DFT results

Al3Ni5 (Cmmm, orthorhombic), with lattice parameters ordered a < b by PBEsol (remark: not checked against measurements) → A_FS (sum of spin-up and spin-down) 24.6 Å⁻², average Fermi velocity 4.14 ×10⁵ m/s, DOS at E_F 0.500 states/(eV atom)
W(N(CH3)2)2 adsorbed on W(110) by RPBE//rev-vdW-DF2 (remark: the same calculation in rev-vdW-DF2 missed its lab check) → E_form using solid W and CH4, NH3 and H2 gases as references 3.90 eV
gallium(III) nitride (GaN), interstitial As atom (As_i), optimal growth conditions for doping, As at -0.63 eV on a chemical-potential scale where the pure element is 0 by r2SCAN with HSE06 band edges (remark: a lower state may be missing; an unsure finite-size correction; not checked against measurements) → E_form at the VBM (q = +3) 4.38 eV
aqueous cleavage of the Si-O bond of SiF-O at a corner of the cage Si4O6, whose other corners bear H (a cluster model of SiO2) by acid hydrolysis with H3O⁺, with 3 extra explicit water molecules and 1 M etchant, via an associative route by r2SCAN-D4/SMD//B3LYP-D4 (remark: this method missed its lab check; probably too high, as the hydronium must stay beside the bond) → free energy of adduct intermediate IM3 with respect to the isolated reactants at 25 °C 49.6 kJ/mol, ΔG(TS4) vs. separated reactants (Si–O cleavage, 25 °C) 50.7 kJ/mol, Gibbs free energy change from the separated reactants to the product complex at 25 °C -41.3 kJ/mol
bare anatase TiO2(101), ordered monolayer of the alcohol C8H18O (R-OH → RO* + H*, R = octyl, H* on a surface anion), 2.58 molecules per nm², 1 per cell by rev-vdW-DF2 (remark: protons moved, so the layer isn't quite the equation's product) → number of gauche defects in the tails 0 per cell, avg. no. of bonds to substrate 1 per molecule, O–Ti adsorption bond length (O of the molecule, Ti of the surface) 2.24 Å
C2H4* → CH2CH* + H* on the Al-terminated Al3Ti(110) surface by harmonic transition-state theory on r2SCAN+rVV10//rev-vdW-DF2 (remark: the same calculation in rev-vdW-DF2 missed its lab check on barriers) → log10(k_1/s⁻¹), forward step, T = 200 °C 5.2, log10(k_1/s⁻¹), forward step, T = 300 °C 6.6, log10(k_1/s⁻¹), forward step, T = 400 °C 7.6, log10 of the site-normalized backward rate constant in s⁻¹ at unit coverages, 300 °C 6.3, log10 of the reaction probability per gas-surface collision at 300 °C -5.9
electron-impact ion-pair formation from gas-phase CHFI giving CFI⁺ and H⁻ by PBE0-D3(BJ)//ωB97X-D3(BJ) (remark: not checked against measurements) → thermodynamic threshold (T = 0 K) 12.04 eV
the reaction HCN* → CN* + H* on Al-terminated γ-TiAl(110) by harmonic transition-state theory on rev-vdW-DF2 (remark: this method missed its lab check on barriers) → log10(k_1/s⁻¹), forward step, T = 200 °C 3.8, log10(k_1/s⁻¹), forward step, T = 300 °C 5.5, log10(k_1/s⁻¹), forward step, T = 400 °C 6.7, log10 of the site-normalized backward rate constant in s⁻¹ at unit coverages, 300 °C 5.1, log10 of the reaction probability per gas-surface collision at 300 °C 0.0
wet-etch step in which H3PO4 in water breaks the In-Sb bond of the InSb cluster model In(OH)2(H2O)-SbH2, extra explicit waters: 3, etchant: 1 M, path: new group binds to the metal first by ωB97M-V/SMD//B3LYP-D4 (remark: this method missed its lab check; the change with temperature is unreliable; the metal has fewer neighbors than in many solids, so may react far more easily than its film; the metal may hold too few waters; ωB97M-V's barriers on metals are below measured ones) → ΔG‡ at 80 °C (maximum rise in G from the reactants or any prior minimum) 121.7 kJ/mol, log10 of the Eyring rate constant per bond (s⁻¹) at 80 °C and 1 M etchant -5.1, ΔG‡ at 160 °C (maximum rise in G from the reactants or any prior minimum) 122.4 kJ/mol, log10 of the Eyring rate constant per bond (s⁻¹) at 160 °C and 1 M etchant -1.8
amorphous WO3 with 4.1 OH/nm² (model of the native oxide on W), reaction BuPO3H2 → O2P(OH)Bu* + H* (by O-H scission; BuPO3H2 = butylphosphonic acid), 10 Pa gas pressure, 1.46 nm² cell by transition-state theory on r2SCAN+rVV10 (remark: this method missed its lab check on sticking probabilities; a lower path may exist; one patch of a glass that a learned potential made; the product can fall back, so it assumes a further step that takes 1 s; the product is barely a minimum; with estimated vibrations) → log10 of the net turnover frequency in s⁻¹ at 150 °C, neglecting competing reactions -6.1, log10 of the net turnover frequency in s⁻¹ at 250 °C, neglecting competing reactions -5.3, log10 of the net turnover frequency in s⁻¹ at 350 °C, neglecting competing reactions -6.8, log10 of the net turnover frequency in s⁻¹ at 450 °C, neglecting competing reactions -8.1
the reaction Al(acac)* → Al* + acac* on Rh(211), acac: acetylacetonate by rev-vdW-DF2 (remark: this method puts whole depositions too far uphill) → reaction energy at infinite separation of the adsorbed species 0.81 eV
gaseous GaH3(NHMe2), name: (dimethylamine)trihydridogallium by PBE0-D3(BJ)//ωB97X-D3(BJ) (remark: not checked against measurements; the ion is at best metastable) → vertical detachment energy of the anion (weakly bound fragments) 1.21 eV